Relaxed structures from a DFT study of Cr on Ge's site at the 30° Shockley partial in Ge (Fd-3m)

They can include metastable forms and reference structures, such as a clean host or a free molecule. Learned potentials proposed many of the starting structures, and made any amorphous part.

The defect in the dipole's cell (CrGe575, net moment 2.9 μB), relaxed in r2SCAN:
576
Lattice="21.4749 -19.7064 0.976 20.3655 19.7064 -0.8394 0 0 16.0607" pbc="T T T"
Ge 12.511 9.426 -0.337
Ge 28.775 10.245 -0.275
Ge 17.223 6.146 -0.162
Ge 26.5 6.955 -0.176
Ge 19.523 9.419 -0.153
Ge 26.474 9.406 -0.195
Ge 14.85 10.238 -0.221
Ge 14.872 12.71 -0.202
Ge 17.279 3.687 -0.09
Ge 24.255 3.682 -0.062
Ge 24.192 6.137 -0.129
Ge 19.545 6.959 -0.132
Ge 21.844 10.234 -0.147
Ge 21.849 12.694 -0.122
Ge 17.212 13.521 -0.134
Ge 24.166 13.513 -0.148
Ge 17.27 15.985 -0.058
Ge 24.203 15.971 -0.083
Ge 21.95 2.861 -0.042
Ge 19.612 16.809 -0.034
Ge 19.75 -0.415 0.094
Ge 15.197 0.405 0.077
Ge 22.051 0.404 0.078
Ge 19.892 -2.871 0.197
Ge 12.933 -0.43 0.155
Ge 12.969 -2.902 0.286
Ge 26.911 -2.849 0.286
Ge 29.33 -6.944 0.431
Ge 10.747 -6.304 0.458
Ge 31.66 -6.082 0.532
Ge 10.74 -3.897 0.456
Ge 31.681 -3.587 0.481
Ge 8.41 -7.028 0.583
Ge 6.14 -2.894 0.697
Ge 34.063 -2.829 0.792
Ge 6.201 -0.409 0.869
Ge 34.145 -0.342 0.955
Ge 3.944 0.43 0.967
Ge 41.27 -0.424 1.112
Ge 38.977 0.418 1.166
Ge 4.231 2.888 1.198
Ge 6.601 3.689 1.277
Ge 6.647 6.156 1.367
Ge 34.537 3.757 1.473
Ge 34.584 6.197 1.527
Ge 8.996 6.942 1.58
Ge 11.343 10.274 1.642
Ge 32.304 2.775 1.712
Ge 13.71 6.138 1.747
Ge 29.967 6.992 1.685
Ge 29.947 9.434 1.7
Ge 9.597 -0.653 1.79
Ge 11.434 2.811 1.752
Ge 13.754 3.671 1.834
Ge 27.674 6.139 1.818
Ge 16.039 6.96 1.828
Ge 16.025 9.426 1.801
Ge 18.355 10.239 1.85
Ge 25.315 10.224 1.82
Ge 25.312 12.675 1.84
Ge 18.461 2.863 1.942
Ge 25.435 2.864 1.945
Ge 27.737 3.683 1.889
Ge 20.714 6.137 1.886
Ge 23.028 6.953 1.878
Ge 23.002 9.409 1.857
Ge 18.369 12.702 1.876
Ge 20.696 13.519 1.893
Ge 23.072 16.806 1.947
Ge 25.565 0.407 2.044
Ge 20.774 3.679 1.951
Ge 20.748 15.979 1.966
Ge 16.288 -0.42 2.137
Ge 23.262 -0.415 2.073
Ge 11.746 0.383 2.134
Ge 18.588 0.407 2.098
Ge 18.76 -16.813 2.183
Ge 21.084 -15.986 2.164
Ge 21.139 -13.524 2.245
Ge 21.074 -3.688 2.214
Ge 16.423 -2.877 2.227
Ge 23.388 -2.871 2.222
Ge 30.344 -0.255 2.157
Ge 16.524 -12.691 2.298
Ge 23.466 -12.704 2.261
Ge 16.527 -10.239 2.329
Ge 23.486 -10.24 2.296
Ge 18.838 -9.419 2.291
Ge 25.817 -9.422 2.345
Ge 18.816 -6.963 2.28
Ge 25.812 -6.953 2.328
Ge 14.173 -6.168 2.346
Ge 21.129 -6.145 2.271
Ge 14.129 -3.713 2.291
Ge 28.124 -3.643 2.331
Ge 28.143 -6.12 2.41
Ge 9.581 -3.01 2.43
Ge 30.45 -2.745 2.418
Ge 30.491 -10.278 2.512
Ge 11.897 -9.467 2.455
Ge 11.882 -7.027 2.477
Ge 32.831 -6.946 2.574
Ge 7.255 -6.22 2.608
Ge 7.276 -3.78 2.649
Cr 32.64 0.493 2.663
Ge 35.174 -6.147 2.761
Ge 35.209 -3.674 2.828
Ge 7.575 0.376 2.795
Ge 37.571 -2.886 2.922
Ge 2.828 -0.427 2.967
Ge 0.544 0.419 3.024
Ge 37.736 -0.414 3.122
Ge 35.434 0.445 3.156
Ge 7.8 2.824 3.267
Ge 35.678 2.906 3.437
Ge 10.175 6.082 3.624
Ge 33.423 6.993 3.557
Ge 10.172 3.585 3.685
Ge 31.147 3.791 3.674
Ge 31.102 6.218 3.685
Ge 12.51 6.941 3.726
Ge 12.511 9.426 3.678
Ge 28.791 10.23 3.733
Ge 26.511 6.96 3.83
Ge 26.48 9.412 3.816
Ge 14.846 10.25 3.792
Ge 14.861 12.726 3.81
Ge 14.95 2.854 3.886
Ge 28.891 2.864 3.904
Ge 17.273 3.679 3.927
Ge 24.262 3.679 3.945
Ge 17.217 6.14 3.853
Ge 24.203 6.136 3.883
Ge 19.541 6.956 3.883
Ge 19.523 9.417 3.86
Ge 21.844 10.234 3.866
Ge 21.857 12.695 3.889
Ge 17.202 13.529 3.88
Ge 24.177 13.513 3.863
Ge 24.224 15.973 3.925
Ge 28.925 0.392 4.048
Ge 21.956 2.861 3.969
Ge 17.252 15.994 3.956
Ge 19.591 16.814 3.981
Ge 19.797 -0.414 4.095
Ge 26.649 -0.411 4.106
Ge 15.075 0.401 4.124
Ge 22.097 0.405 4.077
Ge 22.218 -16.816 4.164
Ge 17.623 -15.979 4.214
Ge 24.557 -15.986 4.188
Ge 17.596 -3.696 4.235
Ge 19.9 -2.871 4.209
Ge 12.767 -0.456 4.231
Ge 17.667 -13.522 4.289
Ge 24.619 -13.524 4.272
Ge 19.982 -12.702 4.261
Ge 26.959 -12.713 4.339
Ge 19.994 -10.243 4.295
Ge 15.364 -9.43 4.347
Ge 22.314 -9.426 4.3
Ge 15.345 -6.977 4.341
Ge 22.296 -6.967 4.288
Ge 17.651 -6.152 4.289
Ge 24.617 -6.153 4.318
Ge 24.568 -3.695 4.253
Ge 12.972 -2.904 4.307
Ge 26.882 -2.86 4.295
Ge 13.066 -10.278 4.429
Ge 26.986 -10.242 4.367
Ge 29.333 -6.944 4.445
Ge 29.324 -9.428 4.49
Ge 10.7 -6.176 4.481
Ge 31.667 -6.087 4.547
Ge 10.683 -3.713 4.487
Ge 31.668 -3.594 4.48
Ge 8.407 -7.027 4.597
Ge 6.184 -2.927 4.701
Ge 34.05 -2.837 4.844
Ge 6.4 -0.459 4.815
Ge 4.098 0.409 4.929
Ge 41.18 -0.417 5.13
Ge 32.141 0.633 5.135
Ge 34.338 -0.391 5.231
Ge 38.873 0.421 5.186
Ge 4.255 2.878 5.199
Ge 6.616 3.681 5.271
Ge 6.657 6.152 5.371
Ge 34.567 3.768 5.481
Ge 34.58 6.205 5.547
Ge 9.002 6.942 5.589
Ge 32.27 2.987 5.677
Ge 29.964 6.992 5.728
Ge 29.946 9.434 5.731
Ge 11.344 10.274 5.657
Ge 11.404 2.793 5.782
Ge 13.7 6.126 5.766
Ge 27.665 6.151 5.839
Ge 16.032 6.953 5.841
Ge 16.023 9.421 5.81
Ge 25.314 10.22 5.834
Ge 13.738 3.653 5.853
Ge 27.714 3.698 5.889
Ge 20.717 6.137 5.897
Ge 23.031 6.952 5.887
Ge 23.002 9.407 5.869
Ge 18.354 10.235 5.86
Ge 18.373 12.7 5.881
Ge 25.308 12.671 5.859
Ge 20.701 13.519 5.901
Ge 23.081 16.809 5.949
Ge 18.466 2.863 5.954
Ge 25.419 2.865 5.967
Ge 20.778 3.679 5.963
Ge 20.755 15.98 5.967
Ge 16.326 -0.421 6.103
Ge 23.224 -0.417 6.124
Ge 30.163 -0.39 6.071
Ge 18.617 0.407 6.08
Ge 25.513 0.409 6.105
Ge 18.741 -16.817 6.205
Ge 21.069 -15.988 6.185
Ge 21.069 -3.691 6.232
Ge 16.427 -2.878 6.234
Ge 23.381 -2.873 6.239
Ge 21.129 -13.527 6.262
Ge 16.522 -12.689 6.312
Ge 23.456 -12.705 6.279
Ge 16.525 -10.238 6.345
Ge 23.479 -10.243 6.312
Ge 18.836 -9.42 6.308
Ge 18.812 -6.965 6.3
Ge 25.801 -6.965 6.343
Ge 21.125 -6.148 6.289
Ge 14.135 -3.716 6.311
Ge 28.092 -3.674 6.342
Ge 11.578 0.357 6.256
Ge 11.896 -9.471 6.44
Ge 25.809 -9.43 6.363
Ge 11.886 -7.032 6.439
Ge 14.178 -6.171 6.353
Ge 28.13 -6.141 6.422
Ge 30.419 -2.821 6.425
Ge 30.493 -10.278 6.526
Ge 32.833 -6.946 6.592
Ge 7.248 -6.227 6.628
Ge 9.55 -3.001 6.577
Ge 7.255 -3.789 6.697
Ge 35.175 -6.146 6.79
Ge 35.214 -3.671 6.871
Ge 2.882 -0.421 6.911
Ge 7.397 0.414 6.914
Ge 37.577 -2.88 6.953
Ge 0.588 0.418 6.974
Ge 37.732 -0.41 7.21
Ge 9.532 -0.648 7.25
Ge 35.43 0.457 7.314
Ge 7.766 2.848 7.299
Ge 35.654 2.92 7.472
Ge 10.166 6.087 7.642
Ge 33.425 7.012 7.581
Ge 10.155 3.592 7.705
Ge 31.144 3.733 7.734
Ge 31.124 6.183 7.721
Ge 12.505 6.94 7.742
Ge 12.513 9.424 7.691
Ge 28.776 10.243 7.746
Ge 26.498 6.96 7.85
Ge 26.473 9.41 7.834
Ge 14.851 10.239 7.804
Ge 14.877 12.711 7.82
Ge 14.966 2.854 7.898
Ge 28.863 2.895 7.908
Ge 17.281 3.685 7.939
Ge 17.225 6.145 7.864
Ge 24.191 6.138 7.901
Ge 19.547 6.958 7.896
Ge 19.525 9.418 7.873
Ge 21.845 10.233 7.88
Ge 21.851 12.693 7.903
Ge 17.217 13.519 7.89
Ge 24.167 13.512 7.878
Ge 24.204 15.97 7.942
Ge 21.945 2.861 7.988
Ge 24.25 3.683 7.965
Ge 17.279 15.982 7.963
Ge 19.62 16.809 7.991
Ge 19.747 -0.416 8.126
Ge 26.72 -0.411 8.111
Ge 15.201 0.404 8.107
Ge 22.046 0.404 8.11
Ge 29.007 0.443 8.051
Ge 22.231 -16.818 8.168
Ge 17.612 -15.982 8.239
Ge 24.57 -15.99 8.19
Ge 19.892 -2.872 8.227
Ge 12.935 -0.43 8.185
Ge 17.66 -13.523 8.307
Ge 24.625 -13.528 8.279
Ge 19.978 -12.704 8.279
Ge 26.965 -12.723 8.349
Ge 19.994 -10.244 8.312
Ge 22.314 -9.426 8.317
Ge 22.298 -6.966 8.304
Ge 24.619 -6.15 8.334
Ge 17.64 -6.15 8.306
Ge 17.588 -3.692 8.252
Ge 24.565 -3.69 8.269
Ge 12.97 -2.902 8.316
Ge 26.885 -2.866 8.313
Ge 26.986 -10.251 8.38
Ge 13.049 -10.248 8.448
Ge 15.36 -9.43 8.365
Ge 15.334 -6.978 8.359
Ge 29.323 -9.433 8.505
Ge 29.325 -6.949 8.461
Ge 10.748 -6.305 8.487
Ge 10.74 -3.898 8.486
Ge 31.659 -3.6 8.507
Ge 8.411 -7.03 8.609
Ge 31.661 -6.094 8.563
Ge 6.141 -2.897 8.722
Ge 34.032 -2.828 8.882
Ge 6.203 -0.41 8.889
Ge 3.947 0.43 8.982
Ge 41.298 -0.425 9.119
Ge 39.015 0.417 9.17
Ge 4.234 2.887 9.223
Ge 34.24 -0.374 9.33
Ge 6.602 3.688 9.305
Ge 6.648 6.156 9.396
Ge 34.56 3.77 9.524
Ge 34.581 6.208 9.568
Ge 8.997 6.941 9.61
Ge 29.952 7.024 9.724
Ge 29.939 9.458 9.736
Ge 11.346 10.269 9.671
Ge 9.595 -0.653 9.818
Ge 11.434 2.811 9.782
Ge 32.255 3.004 9.771
Ge 13.711 6.137 9.777
Ge 16.029 9.421 9.825
Ge 13.755 3.67 9.864
Ge 27.712 3.702 9.92
Ge 20.714 6.139 9.916
Ge 27.664 6.156 9.853
Ge 16.041 6.957 9.854
Ge 23.029 6.954 9.909
Ge 23.002 9.41 9.887
Ge 18.358 10.235 9.876
Ge 25.315 10.226 9.85
Ge 18.376 12.697 9.9
Ge 25.312 12.677 9.87
Ge 20.702 13.516 9.92
Ge 18.461 2.864 9.974
Ge 25.418 2.868 9.979
Ge 20.774 3.681 9.983
Ge 20.757 15.975 9.991
Ge 23.079 16.805 9.974
Ge 23.241 -0.416 10.119
Ge 30.081 -0.392 10.109
Ge 18.59 0.408 10.132
Ge 25.534 0.411 10.096
Ge 18.768 -16.817 10.213
Ge 21.088 -15.985 10.192
Ge 21.069 -3.689 10.247
Ge 16.289 -0.419 10.17
Ge 11.745 0.383 10.163
Ge 21.139 -13.526 10.274
Ge 16.524 -12.688 10.333
Ge 23.465 -12.707 10.291
Ge 23.482 -10.245 10.327
Ge 18.836 -9.42 10.322
Ge 18.814 -6.964 10.311
Ge 21.126 -6.147 10.303
Ge 14.13 -3.71 10.322
Ge 16.424 -2.876 10.258
Ge 23.381 -2.872 10.256
Ge 16.525 -10.237 10.361
Ge 25.811 -9.431 10.376
Ge 25.799 -6.967 10.358
Ge 14.173 -6.165 10.376
Ge 28.128 -6.145 10.441
Ge 28.084 -3.679 10.363
Ge 30.405 -2.822 10.446
Ge 32.238 0.644 10.401
Ge 30.492 -10.279 10.542
Ge 11.896 -9.46 10.488
Ge 11.882 -7.022 10.509
Ge 9.58 -3.01 10.459
Ge 32.84 -6.951 10.603
Ge 7.255 -6.222 10.637
Ge 7.275 -3.781 10.678
Ge 35.19 -6.165 10.793
Ge 7.569 0.375 10.823
Ge 35.239 -3.697 10.866
Ge 37.608 -2.896 10.953
Ge 2.849 -0.428 10.986
Ge 0.573 0.419 11.037
Ge 37.899 -0.436 11.164
Ge 35.641 0.404 11.233
Ge 7.799 2.823 11.297
Ge 35.703 2.886 11.47
Ge 33.431 7.01 11.599
Ge 10.171 3.584 11.715
Ge 10.174 6.081 11.654
Ge 31.094 6.288 11.735
Ge 12.513 9.423 11.709
Ge 31.109 3.881 11.751
Ge 12.51 6.938 11.756
Ge 14.853 10.233 11.82
Ge 28.788 10.238 11.774
Ge 14.876 12.702 11.835
Ge 14.95 2.855 11.917
Ge 28.876 2.89 11.925
Ge 17.217 6.141 11.883
Ge 24.2 6.14 11.918
Ge 19.541 6.957 11.914
Ge 26.507 6.967 11.869
Ge 19.523 9.418 11.891
Ge 26.477 9.419 11.851
Ge 21.844 10.235 11.897
Ge 21.857 12.695 11.921
Ge 17.214 13.513 11.909
Ge 24.177 13.514 11.895
Ge 21.954 2.864 12.004
Ge 17.273 3.68 11.958
Ge 24.259 3.683 11.985
Ge 17.276 15.974 11.984
Ge 24.224 15.974 11.957
Ge 19.612 16.806 12.01
Ge 19.797 -0.411 12.134
Ge 26.653 -0.409 12.146
Ge 22.096 0.408 12.124
Ge 28.924 0.421 12.099
Ge 22.228 -16.815 12.19
Ge 17.638 -15.98 12.244
Ge 24.564 -15.985 12.216
Ge 19.9 -2.869 12.243
Ge 15.073 0.402 12.155
Ge 17.673 -13.522 12.319
Ge 24.623 -13.523 12.302
Ge 19.988 -12.701 12.291
Ge 19.996 -10.241 12.326
Ge 22.315 -9.424 12.331
Ge 22.296 -6.965 12.319
Ge 17.652 -6.149 12.32
Ge 17.597 -3.694 12.267
Ge 24.566 -3.691 12.287
Ge 12.971 -2.903 12.338
Ge 26.882 -2.86 12.334
Ge 12.765 -0.455 12.262
Ge 26.962 -12.712 12.369
Ge 26.988 -10.242 12.398
Ge 15.368 -9.422 12.379
Ge 15.346 -6.972 12.372
Ge 24.618 -6.151 12.35
Ge 13.068 -10.265 12.463
Ge 29.327 -9.428 12.521
Ge 29.336 -6.945 12.475
Ge 10.698 -6.172 12.512
Ge 10.681 -3.709 12.518
Ge 31.688 -3.596 12.515
Ge 8.405 -7.021 12.633
Ge 31.675 -6.09 12.571
Ge 6.184 -2.927 12.732
Ge 6.397 -0.459 12.848
Ge 34.087 -2.857 12.872
Ge 4.093 0.408 12.965
Ge 32.333 0.633 12.977
Ge 34.489 -0.423 13.217
Ge 41.263 -0.428 13.16
Ge 38.993 0.418 13.214
Ge 4.255 2.877 13.231
Ge 6.616 3.68 13.303
Ge 6.657 6.151 13.402
Ge 34.595 3.768 13.507
Ge 34.596 6.207 13.578
Ge 9.002 6.941 13.62
Ge 32.3 2.985 13.659
Ge 11.345 10.274 13.687
Ge 11.403 2.793 13.813
Ge 13.7 6.125 13.798
Ge 29.963 7.003 13.789
Ge 16.024 9.419 13.845
Ge 29.945 9.443 13.775
Ge 13.737 3.653 13.884
Ge 27.722 3.7 13.934
Ge 20.715 6.139 13.929
Ge 27.667 6.153 13.873
Ge 16.032 6.952 13.874
Ge 23.029 6.954 13.921
Ge 23 9.409 13.903
Ge 18.355 10.234 13.895
Ge 25.312 10.222 13.869
Ge 18.374 12.697 13.919
Ge 25.306 12.673 13.893
Ge 20.702 13.517 13.935
Ge 30.295 -0.35 14.03
Ge 18.465 2.865 13.986
Ge 25.427 2.866 14.002
Ge 20.777 3.682 13.997
Ge 20.757 15.978 14.005
Ge 23.083 16.809 13.985
Ge 16.322 -0.42 14.134
Ge 18.612 0.41 14.114
Ge 18.767 -16.815 14.232
Ge 21.087 -15.982 14.212
Ge 23.249 -0.412 14.164
Ge 25.549 0.412 14.16
Ge 21.139 -13.522 14.292
Ge 16.533 -12.683 14.341
Ge 23.463 -12.699 14.309
Ge 23.485 -10.236 14.342
Ge 18.84 -9.416 14.339
Ge 18.816 -6.961 14.331
Ge 21.129 -6.144 14.321
Ge 14.134 -3.714 14.342
Ge 21.073 -3.686 14.264
Ge 16.427 -2.877 14.265
Ge 23.386 -2.868 14.275
Ge 11.574 0.357 14.287
Ge 16.529 -10.233 14.376
Ge 25.816 -9.421 14.393
Ge 25.812 -6.954 14.372
Ge 14.178 -6.169 14.384
Ge 28.116 -3.654 14.374
Ge 11.896 -9.464 14.473
Ge 11.885 -7.027 14.47
Ge 28.143 -6.127 14.452
Ge 30.452 -2.796 14.45
Ge 30.493 -10.278 14.557
Ge 32.834 -6.945 14.624
Ge 9.548 -3 14.61
Ge 7.246 -6.223 14.663
Ge 7.253 -3.786 14.731
Ge 35.188 -6.177 14.81
Ge 35.238 -3.716 14.883
Ge 7.392 0.414 14.95
Ge 37.596 -2.898 14.97
Ge 2.888 -0.422 14.96
Ge 0.596 0.417 15.032
Ge 37.842 -0.435 15.195
Ge 9.528 -0.647 15.284
Ge 35.583 0.438 15.255
Ge 7.764 2.847 15.331
Ge 35.68 2.907 15.495
Ge 33.434 7.011 15.607
Ge 10.153 3.592 15.737
Ge 10.165 6.087 15.674
Ge 31.152 6.136 15.747
Ge 31.202 3.666 15.781
Ge 12.504 6.941 15.773
Ge 14.964 2.854 15.929
Ge 28.899 2.881 15.93
Ge 26.83 -0.394 16.14
Ge 29.167 0.443 16.113
Ge 22.233 -16.817 16.203
Ge 24.571 -15.989 16.223
Ge 17.625 -15.978 16.258
Ge 17.669 -13.519 16.335
Ge 24.626 -13.526 16.311
Ge 19.985 -12.699 16.308
Ge 20 -10.239 16.342
Ge 22.32 -9.419 16.347
Ge 22.307 -6.958 16.334
Ge 17.641 -6.149 16.336
Ge 17.588 -3.692 16.282
Ge 24.585 -3.678 16.299
Ge 26.966 -12.72 16.38
Ge 26.989 -10.247 16.411
Ge 15.362 -9.43 16.394
Ge 15.335 -6.978 16.389
Ge 24.631 -6.14 16.364
Ge 13.051 -10.248 16.475
Ge 29.324 -9.429 16.536
